Simulation summary

compound & case & method & B-P bond length (4 nearest P atoms) [angstrom] & B–P bond-stretching stiffness for each of the 4 P atoms closest to B [eV/Å²] \\
\hline
zincblende aluminum phosphide & B$_{Al}$ center, neutral charge state & r2SCAN meta-GGA & 2.08 & 4.2 \\